Task: estimate the r²SCAN result for an O atom (bonded to 1 In, 2 Ga and 1 Zn; to 1 In, 1 Ga and 1 Zn without the defect; 3.24 Å from the defect) at an O vacancy holding two H (charge 0; as two H on metals; the missing O was bonded to 2 In and 1 Ga; nearest metals Ga at 1.9 Å, In at 2.3 Å, In at 2.3 Å, In at 3.5 Å and Zn at 4.0 Å) in amorphous InGaZnO4 of low density (4.75 g/cm³) (remark: such values missed their lab check; a learned potential made the glass).
Answer: oxygen-17 quadrupolar coupling C_Q -3.55 MHz and asymmetry ηQ of the quadrupole coupling tensor 0.66

Task: estimate the optB88-vdW//rev-vdW-DF2 result for the reaction MoCp(CO)2(NO)* → Mo(CO)2(NO)* + (Cp)* on Mo(111) (remark: this method puts whole depositions too far uphill).
Answer: surface reaction energy ΔE, each adsorbate in its own cell -0.19 eV